{"formula": "CsY(BH4)4", "sg": "I41/a", "xc": "r²SCAN", "electrons per atom (filled shells, H 1s)": 1.0, "band centre from the valence band top (filled shells, H 1s) [eV]": -1.98}
{"formula": "Ni₂SrGe₂", "sg": "No. 129", "xc": "r²SCAN", "nearest neighbours (Ni–Ge) [Å]": 2.40, "nearest neighbours (Sr–Ni) [Å]": 3.21}
{"formula": "PtRhCa₂P₂", "sg": "No. 26", "xc": "r²SCAN", "field gradient Vzz (Rh) [×10²¹ V/m²]": 7.37, "field gradient's asymmetry (Rh)": 0.96}
{"formula": "AgAu4", "sg": "I4/m", "xc": "r²SCAN", "bulk modulus [GPa]": 143}
{"formula": "Au₆ScY₅", "sg": "No. 71", "xc": "r²SCAN", "absorption of a small sphere in water (400 to 700 nm) [μm²/μm³]": 29, "absorption of a small sphere in water (700 to 1350 nm) [μm²/μm³]": 7.1}
{"formula": "NaAcS₂O₈", "sg": "No. 2", "xc": "r²SCAN", "field gradient Vzz (Na) [×10²¹ V/m²]": 0.55, "field gradient's asymmetry (Na)": 0.82, "quadrupole coupling size (Na) [MHz]": 1.38, "highest NQR line (Na) [MHz]": 0.764, "field gradient Vzz (Ac) [×10²¹ V/m²]": -5.33, "field gradient's asymmetry (Ac)": 0.78}
{"formula": "Co₄La₂Ge₃P", "sg": "No. 99", "xc": "r²SCAN", "elastic constant (C11) [GPa]": 219, "elastic constant (C12) [GPa]": 56.8, "elastic constant (C13) [GPa]": 79.4, "elastic constant (C33) [GPa]": 135, "elastic constant (C44) [GPa]": 76.5, "elastic constant (C66) [GPa]": 63.5}
{"formula": "Zn₃Pd₄Y", "sg": "No. 166", "xc": "r²SCAN", "width of hyperbolic range [eV]": 0.00, "mean interband ε2 from 800 to 2500 nm": 31}
{"formula": "SrS3", "sg": "P-421m", "xc": "r²SCAN", "mean Bader basin volume (Sr) [Å³]": 18.5, "mean Bader basin volume (S) [Å³]": 23.9}
{"formula": "CePrGeBr2", "sg": "P3m1", "xc": "r²SCAN+rVV10", "electrons per atom (filled shells, Ge 4s)": 1.4, "band centre from the valence band top (filled shells, Ge 4s) [eV]": -7.42, "electrons per atom (filled shells, Ge 4p)": 3.1, "band centre from the valence band top (filled shells, Ge 4p) [eV]": -1.09, "electrons per atom (filled shells, Br 4p)": 5.3, "band centre from the valence band top (filled shells, Br 4p) [eV]": -4.32}
{"formula": "Mn₂O₃", "sg": "No. 148", "xc": "r²SCAN+U", "electron density of states mass [m_e]": 1.8, "effective density of conduction states at 300 K [per cm³]": 6.1e+19, "distance to the next conduction band of its spin [eV]": 0.00, "distance to the conduction bottom of the other spin [eV]": 1.77, "hole mass [m_e]": 1.8, "hole density of states mass [m_e]": 1.7}
{"formula": "AmCs₃F₇", "sg": "No. 8", "xc": "HSE", "theoretical least direct gap [eV]": 3.55}
{"formula": "GaAu₆Ag", "sg": "No. 123", "xc": "r²SCAN", "unscreened plasma energy of free electrons [eV]": 7.54, "least unscreened plasma energy over polarisations [eV]": 7.37, "plasmonic quality −ε1/ε2 at 633 nm": 2.0, "sunlight absorbed by an opaque piece [%]": 24, "daylight through a 10 nm film [%]": 45, "width of hyperbolic range [eV]": 0.00}
{"formula": "CuPbNaS₂", "sg": "No. 13", "xc": "r²SCAN", "theoretical least direct gap [eV]": 1.97, "theoretical band gap with spin-orbit coupling [eV]": 1.09}
{"formula": "Np₃Cs₇O₆Cl₁₂", "sg": "No. 220", "xc": "r²SCAN+U", "magnetisation [T]": 0.054, "spin polarisation at Fermi level [%]": 100}
{"formula": "C₉H₈N₂S₅", "sg": "No. 2", "xc": "r²SCAN+rVV10", "formation energy [eV per atom]": 0.09}
{"formula": "Cs4PuS4", "sg": "I-42m", "xc": "r²SCAN+rVV10", "formation energy [eV per atom]": -1.49}
{"formula": "KGeAsSe₃", "sg": "No. 11", "xc": "r²SCAN+rVV10 shifted to the HSE06 gap", "refractive index at long wavelengths": 3.49, "electronic permittivity": 12.2, "refractive index at 589 nm": 3.80, "birefringence at long wavelengths": 1.085, "birefringence at 589 nm": 1.087, "onset of direct absorption at 1 per μm [eV]": 1.25}
{"formula": "Al₂GaIr₂NiZr₃", "sg": "No. 38", "xc": "r²SCAN", "electrons per atom (filled shells, Zr 4d)": 3.0, "band centre from the Fermi level (filled shells, Zr 4d) [eV]": -2.77, "electrons per atom (filled shells, Ni 3d)": 8.9, "band centre from the Fermi level (filled shells, Ni 3d) [eV]": -2.24, "electrons per atom (filled shells, Ir 5d)": 8.0, "band centre from the Fermi level (filled shells, Ir 5d) [eV]": -3.26}
{"formula": "Cu₃Sr₂Si", "sg": "No. 25", "xc": "r²SCAN", "plasma frequency [eV]": 3.59, "rms Fermi velocity [×10⁵ m/s]": 4.35, "resistivity times mean free path [×10⁻¹⁶ Ω m²]": 18.7, "lowest plasma frequency [eV]": 2.60, "highest plasma frequency [eV]": 4.27, "resistivity times mean free path along best axis [×10⁻¹⁶ Ω m²]": 14.6}
{"formula": "PuCdCsS₃", "sg": "No. 63", "xc": "r²SCAN+rVV10", "formation energy [eV per atom]": -1.57}
{"formula": "Na2UPu2S6", "sg": "C2/m", "xc": "r²SCAN+rVV10", "electron density of states mass [m_e]": 8.2, "effective density of conduction states at 300 K [per cm³]": 5.9e+20, "distance to the next conduction band of its spin [eV]": 0.00, "distance to the conduction bottom of the other spin [eV]": 0.92, "hole mass [m_e]": 1.8, "hole density of states mass [m_e]": 2.8}
{"formula": "AuF₃", "sg": "No. 167", "xc": "r²SCAN", "volume [Å³ per atom]": 17.2}
{"formula": "C₆H₈FeN₄O₃", "sg": "No. 2", "xc": "r²SCAN+rVV10", "formation energy [eV per atom]": -0.17}